Simulation summary

Formula & Space group & System & Method & Remark & Result \\
\hline
Al3Ir & P6_3/mmc & free-standing 0.64 nm thick (11-20) film, 3-layer slab at 300 K, current in the [0001] direction & PBEsol on rescaled r²SCAN geometries & not checked against measurements & ballistic conductance normalised to width 3.63 G₀/nm; ballistic conductance per unit area 0.439 ×10¹⁵ S/m²; ballistic G/A as a fraction of the bulk value 1.12; (σ/τ)/(σ/τ)_bulk at equal constant τ 0.972 \\
CuAl2 & I4/mcm & free-standing 0.8 nm thick (100) film, 8 atomic layers, Al termination on both faces, as-cut d12 = 1.09 Å to the subsurface Al layer, ordered O overlayer on the top face, coverage 3.5 atoms nm⁻², T = 300 K, I ∥ [001] & PBEsol on rescaled r²SCAN geometries & not checked against measurements; partly reconstructed from the ideal cut & ballistic conductance normalised to width 5.05 G₀/nm; ballistic conductance per unit area 0.488 ×10¹⁵ S/m²; ballistic G/A as a fraction of the bulk value 0.427; (σ/τ)/(σ/τ)_bulk at equal constant τ 0.261; ballistic conductance normalised by that of the bare film for the same transport direction 0.603 \\
Al3Hf & I4/mmm & free-standing 2.35 nm thick (112) film, D022 structure, 10 atomic layers, 300 K, current along [1-10] & RPBE on rescaled r²SCAN geometries & not checked against measurements & ballistic conductance normalised to width 8.88 G₀/nm; ballistic conductance per unit area 0.289 ×10¹⁵ S/m²; ballistic G/A as a fraction of the bulk value 0.637; (σ/τ)/(σ/τ)_bulk at equal constant τ 0.342 \\
IrSi & Pnma & free-standing 1.25 nm thick (101) film, 18 atomic layers, both faces Ir-terminated and cut 0.21 Å above the next Si layer, 300 K, current along [10-1] & r²SCAN & not checked against measurements; magnetic here, unlike the bulk, perhaps spuriously; functionals differ widely on its moments & ballistic-limit G/W (chemical potential shift Δμ = -0.2 eV) 5.90 G₀/nm; ballistic-limit G/W (chemical potential shift Δμ = -0.1 eV) 5.06 G₀/nm; ballistic-limit G/W (chemical potential shift Δμ = +0.1 eV) 2.97 G₀/nm; ballistic-limit G/W (chemical potential shift Δμ = +0.2 eV) 2.98 G₀/nm \\
PtAl2 & Fm-3m & free-standing 0.21 nm thick (110) film, 1 atomic layer, 300 K, current along [001] & PBEsol on rescaled r²SCAN geometries & not checked against measurements & ballistic-limit G/W (chemical potential shift Δμ = -0.2 eV) 2.07 G₀/nm; ballistic-limit G/W (chemical potential shift Δμ = -0.1 eV) 2.39 G₀/nm; ballistic-limit G/W (chemical potential shift Δμ = +0.1 eV) 2.92 G₀/nm; ballistic-limit G/W (chemical potential shift Δμ = +0.2 eV) 3.08 G₀/nm \\
RuAl & Pm-3m & free-standing 4.01 nm thick (110) film, 19-layer slab at 300 K, current in the [1-10] direction & PBEsol on rescaled r²SCAN geometries & not checked against measurements; a slightly lower magnetic state may exist & ballistic conductance normalised to width 51.3 G₀/nm; ballistic conductance per unit area 0.994 ×10¹⁵ S/m²; ballistic G/A as a fraction of the bulk value 0.725; (σ/τ)/(σ/τ)_bulk at equal constant τ 0.590 \\
NbAs & I4_1md & free-standing 0.69 nm thick (100) film, 4-atomic-layer slab, ordered O adsorption on the top side at a coverage of 2.4 × 10¹⁴ atoms/cm², conduction along [001] at 300 K & PBEsol + non-self-consistent spin-orbit coupling on rescaled r²SCAN geometries & not checked against measurements; a slightly lower magnetic state may exist & ballistic-limit G/W (chemical potential shift Δμ = -0.2 eV) 1.11 G₀/nm; ballistic-limit G/W (chemical potential shift Δμ = -0.1 eV) 1.01 G₀/nm; ballistic-limit G/W (chemical potential shift Δμ = +0.1 eV) 1.45 G₀/nm; ballistic-limit G/W (chemical potential shift Δμ = +0.2 eV) 1.82 G₀/nm \\
OsSi & Pm-3m & free-standing 0.21 nm thick (110) film, 1 monolayer, 300 K, transport along [001] & r²SCAN & not checked against measurements; magnetic here, unlike the bulk, perhaps spuriously & ballistic-limit G/W (chemical potential shift Δμ = -0.2 eV) 3.04 G₀/nm; ballistic-limit G/W (chemical potential shift Δμ = -0.1 eV) 3.02 G₀/nm; ballistic-limit G/W (chemical potential shift Δμ = +0.1 eV) 3.52 G₀/nm; ballistic-limit G/W (chemical potential shift Δμ = +0.2 eV) 3.73 G₀/nm \\
TiSi2 & Cmcm & free-standing 1.14 nm thick (110) film, 20 atomic layers, both faces Si-terminated and cut 0.40 Å above the next Si layer, 300 K, current along [1-10] & r²SCAN & not checked against measurements & ballistic-limit G/W (chemical potential shift Δμ = -0.2 eV) 2.97 G₀/nm; ballistic-limit G/W (chemical potential shift Δμ = -0.1 eV) 2.85 G₀/nm; ballistic-limit G/W (chemical potential shift Δμ = +0.1 eV) 4.00 G₀/nm; ballistic-limit G/W (chemical potential shift Δμ = +0.2 eV) 3.35 G₀/nm \\
Ta2Si & I4/mcm & free-standing 0.78 nm thick (101) film, 12-atomic-layer slab, both surfaces Ta-terminated, unrelaxed spacing of 0.34 Å to the subsurface Si layer, T = 300 K, transport along [1-1-1] & PBEsol + non-self-consistent spin-orbit coupling on rescaled r²SCAN geometries & not checked against measurements & ballistic-limit G/W (chemical potential shift Δμ = -0.2 eV) 3.06 G₀/nm; ballistic-limit G/W (chemical potential shift Δμ = -0.1 eV) 3.01 G₀/nm; ballistic-limit G/W (chemical potential shift Δμ = +0.1 eV) 3.41 G₀/nm; ballistic-limit G/W (chemical potential shift Δμ = +0.2 eV) 3.57 G₀/nm \\